Computed values

[transition-state theory on rev-vdW-DF2//r2SCAN+rVV10] methylated amorphous SiO2 (a model of SiOCH), with 2.8 Si-CH3 and 1.4 OH per nm², reaction O-H* + RuCpEt(CO)2 → O-RuEt(CO)2* + CpH (RuCpEt(CO)2 = dicarbonyl(cyclopentadienyl)(ethyl)ruthenium) at a full inhibitor layer of acetic acid (bound by AcOH + OH* → C2H3O2* + H2O; 0.7 per nm²), 1.45 nm² cell, gas at 10 Pa (remark: not checked against measurements; one patch of a glass that a learned potential made; the slab may have a lower form; with estimated vibrations): log10 of the net rate per site in s⁻¹, ignoring competing reactions (150 °C) = -18.7, log10 of the net rate per site in s⁻¹, ignoring competing reactions (250 °C) = -14.5, log10 of the net rate per site in s⁻¹, ignoring competing reactions (350 °C) = -11.8